Calculated properties

cubic InP (space group F-43m, No. 216), P-site Ge, charge 0, spin 1/2, about C1 symmetry, nucleus: In with 3 P at 2.56 to 2.58 Å and 1 Ge at 2.58 Å, 2.58 Å from the atom with the most spin by hybrid DFT (HSE06) (remark: sensitive to the k-mesh) => net spin on the atom (in its Voronoi cell) 0.004 electrons, net s spin on the atom (in its PAW sphere) -0.003 electrons, net p spin on the atom (in its PAW sphere) 0.001 electrons, net d spin on the atom (in its PAW sphere) 0.008 electrons
zinc-blende GaAs (space group F-43m, No. 216), S–Ga complex (S_As–Ga_As), charge +1, spin 1, about Cs symmetry, nucleus: Ga with 4 Ga at 2.39 to 2.52 Å, part of the defect and with the most spin by DD-PBE0 on HSE06 geometries (remark: the ground state is unsure) => net spin on the atom (in its Voronoi cell) 0.431 electrons
A-type La2O3, vacancy–Hf complex (V_O–Hf_La), charge -2, spin 3/2, on the O site with 4 La at a mean 2.39 Å, about C3v symmetry, nucleus: Hf with 3 O at 2.02 Å, part of the defect, 3.41 Å from the atom with the most spin by r2SCAN on HSE06 geometries (remark: the ground state is unsure) => net spin on the atom (in its Voronoi cell) 0.213 electrons
ordered Hf0.5Zr0.5O2 (space group Pc, No. 7), O–W complex (O_i–W_Hf), polar orthorhombic phase, Hf and Zr in alternate (001) planes, charge -1, spin 1/2, about C1 symmetry, nucleus: Hf with 7 O at 2.07 to 2.26 Å, 3.6 Å from the atom with the most spin by r2SCAN on HSE06 geometries => net spin on the atom (in its Voronoi cell) 0.006 electrons
β-Ga2O3, Li–Al complex (Li_Ga–Al_Ga), charge +1, spin 3/2, on the Ga site with 4 O at a mean 1.84 Å and the Ga site with 6 O at a mean 2.00 Å, about C1 symmetry, nucleus: Ga with 4 O at 1.82 to 1.89 Å, 3.64 Å from the atom with the most spin by hybrid DFT (HSE06) (remark: the ground state is unsure) => net spin on the atom (in its Voronoi cell) -0.006 electrons, net s spin on the atom (in its PAW sphere) -0.005 electrons, net p spin on the atom (in its PAW sphere) -0.010 electrons, net d spin on the atom (in its PAW sphere) 0.005 electrons
monoclinic HfO2, H–Nb complex (H_i–Nb_Hf), charge -1, spin 1/2, about C1 symmetry, nucleus: Nb with 1 H at 1.76 Å and 7 O at 2.08 to 2.32 Å, part of the defect and with the most spin by hybrid DFT (HSE06) => net spin on the atom (in its Voronoi cell) 0.793 electrons, net s spin on the atom (in its PAW sphere) 0.005 electrons, net p spin on the atom (in its PAW sphere) 0.006 electrons, net d spin on the atom (in its PAW sphere) 0.781 electrons
wurtzite GaN, In–Fe complex (In_Ga–Fe_Ga), charge 0, spin 5/2, about Cs symmetry, nucleus: Fe with 4 N at 1.95 to 1.98 Å, part of the defect and with the most spin by hybrid DFT (HSE06) => net spin on the atom (in its Voronoi cell) 4.128 electrons, net s spin on the atom (in its PAW sphere) 0.017 electrons, net p spin on the atom (in its PAW sphere) 0.091 electrons, net d spin on the atom (in its PAW sphere) 3.929 electrons
4H-SiC, vacancy on the C sublattice paired with Si-site vanadium, 4H polytype, charge 0, spin 1/2, on the hexagonal site of C and the hexagonal site of Si, about Cs symmetry, nucleus: V with 3 C at 2.05 Å, part of the defect and with the most spin by hybrid DFT (HSE06) => net spin on the atom (in its Voronoi cell) 1.294 electrons, net s spin on the atom (in its PAW sphere) 0.012 electrons, net p spin on the atom (in its PAW sphere) 0.001 electrons, net d spin on the atom (in its PAW sphere) 1.246 electrons
monoclinic ZrO2, Nb–N complex (Nb_Zr–N_O), charge -1, spin 1/2, on the O site with 4 Zr at a mean 2.21 Å, about C1 symmetry, nucleus: Zr with 7 O at 2.05 to 2.28 Å, 3.43 Å from the atom with the most spin by PBEsol on HSE06 geometries => net spin on the atom (in its Voronoi cell) 0.012 electrons
diamond cubic Si (space group Fd-3m), Au on Si's site next to interstitial Fe, charge -1, spin 2, about Cs symmetry, nucleus: Fe with 9 Si at 2.41 to 2.88 Å and 1 Au at 2.53 Å, part of the defect and with the most spin by DD-PBE0 on HSE06 geometries (remark: the ground state is unsure) => net spin on the atom (in its Voronoi cell) 2.637 electrons
zinc-blende Si0.5Ge0.5, Co interstitial, an ordered alloy, charge 0, spin 3/2, about Td symmetry, nucleus: Si with 4 Ge at 2.41 to 2.44 Å and 1 Co at 2.44 Å, 2.44 Å from the atom with the most spin, mean of 4 alike by hybrid DFT (HSE06) => net spin on the atom (in its Voronoi cell) 0.038 electrons, net s spin on the atom (in its PAW sphere) 0.004 electrons, net p spin on the atom (in its PAW sphere) 0.014 electrons, net d spin on the atom (in its PAW sphere) 0.001 electrons
HfSiO4 (space group I41/amd, No. 141), vacancy–Ti complex (V_Si–Ti_Hf), charge -1, spin 1/2, about C2v symmetry, nucleus: Si with 4 O at 1.62 to 1.64 Å, 4.28 Å from the atom with the most spin, mean of 2 alike by r2SCAN on HSE06 geometries => net spin on the atom (in its Voronoi cell) 0.000 electrons
tetragonal SrTiO3 (space group I4/mcm), Tc on Ti's site, charge +1, spin 1, about C1 symmetry, nucleus: Ti with 6 O at 1.89 to 2.01 Å, 3.91 Å from the atom with the most spin by DD-PBE0 on HSE06 geometries (remark: some of the distortion may be the host's own) => net spin on the atom (in its Voronoi cell) 0.017 electrons
sinoite (Si2N2O), Si-site Mn, charge +1, spin 1, about C1 symmetry, nucleus: Si with 1 O at 1.61 Å and 3 N at 1.71 to 1.76 Å, 3.12 Å from the atom with the most spin by DD-PBE0 on HSE06 geometries => net spin on the atom (in its Voronoi cell) 0.008 electrons
cubic Y2O3, F–F complex (F_O–F_O), charge -1, spin 1/2, about C1 symmetry, nucleus: F with 4 Y at 2.33 to 2.42 Å, 1 F at 2.49 Å and 4 O at 2.58 to 2.65 Å, part of the defect, 4.5 Å from the atom with the most spin by PBEsol on HSE06 geometries => net spin on the atom (in its Voronoi cell) 0.000 electrons
zircon (ZrSiO4), vacancy on the Zr sublattice, charge -1, spin 1/2, about C1 symmetry, nucleus: Si with 4 O at 1.63 Å, 3.47 Å from the atom with the most spin by PBEsol on HSE06 geometries (remark: this charge is never the stable one; the state is in doubt) => net spin on the atom (in its Voronoi cell) 0.000 electrons
zinc-blende GaP, H–N complex (H_i–N_P), charge 0, spin 1/2, about C3v symmetry, nucleus: P with 4 Ga at 2.36 Å, 9.97 Å from the atom with the most spin, mean of 3 alike by DD-PBE0 on HSE06 geometries => net spin on the atom (in its Voronoi cell) 0.002 electrons
wurtzite AlN (space group P63mc), Ta on Al's site, charge -1, spin 3/2, about Cs symmetry, nucleus: Ta with 5 N at 2.08 to 2.79 Å, part of the defect and with the most spin by DD-PBE0 on HSE06 geometries (remark: sensitive to the k-mesh) => net spin on the atom (in its Voronoi cell) 1.639 electrons
alpha-quartz SiO2, Zr–F complex (Zr_Si–F_O), charge 0, spin 1/2, about C1 symmetry, nucleus: Zr with 3 O at 1.92 to 1.95 Å and 1 F at 2.24 Å, part of the defect and with the most spin by hybrid DFT (HSE06) (remark: this charge is never the stable one) => net spin on the atom (in its Voronoi cell) 0.484 electrons, net s spin on the atom (in its PAW sphere) 0.077 electrons, net p spin on the atom (in its PAW sphere) 0.006 electrons, net d spin on the atom (in its PAW sphere) 0.255 electrons, net f spin on the atom (in its PAW sphere) 0.001 electrons
diamond-cubic Ge, C–Bi complex (C_Ge–Bi_Ge), at the measured lattice, charge 0, spin 1/2, about C3v symmetry, nucleus: Ge with 4 Ge at 2.45 Å, 8.37 Å from the atom with the most spin, mean of 3 alike by r2SCAN on HSE06 geometries => net spin on the atom (in its Voronoi cell) 0.015 electrons